Calculations on Pt2LaSr [No. 38] with r²SCAN yield a mean Sr Bader volume of 18.3 Å³, a mean La Bader volume of 22.8 Å³ and a mean Pt Bader volume of 30.8 Å³.
With r²SCAN, we obtain for InIr5Sc2Si2 [No. 127] a mean Sc Bader volume of 10.1 Å³, a mean Ir Bader volume of 21.2 Å³, a mean In Bader volume of 14.7 Å³ and a mean Si Bader volume of 8.1 Å³.
Calculations on In2ZnAg2 [No. 15] with r²SCAN yield a mean Ag Bader volume of 19.7 Å³, a mean Zn Bader volume of 16.1 Å³ and a mean In Bader volume of 21.6 Å³.
Calculations on C10H13NO5Rh [No. 2] with r2SCAN+rVV10 yield a mean N Bader volume of 12.7 Å³, a mean H Bader volume of 5.7 Å³, a mean Rh Bader volume of 13.3 Å³, a mean C Bader volume of 8.8 Å³ and a mean O Bader volume of 15.1 Å³.
With r²SCAN, we obtain for Nb3B2 [P4/mbm] a mean Nb Bader volume of 13.7 Å³ and a mean B Bader volume of 11.1 Å³.
With r²SCAN, we obtain for Rh6PrGe4 [No. 187] a mean Pr Bader volume of 18.7 Å³, a mean Rh Bader volume of 16.7 Å³ and a mean Ge Bader volume of 13.4 Å³.
Calculations on BaTeO3 [No. 62] with r²SCAN yield a mean Ba Bader volume of 25.7 Å³, a mean Te Bader volume of 20.9 Å³ and a mean O Bader volume of 17.7 Å³.
Calculations on CoPt3Bi8 [P2/m] with r2SCAN+rVV10 yield a mean Co Bader volume of 14.7 Å³, a mean Pt Bader volume of 24.0 Å³ and a mean Bi Bader volume of 27.3 Å³.